First-principles data

monoclinic Ca₃Al₂As₄ in C2/c, #15 by DSH → calculated smallest direct gap 1.893 eV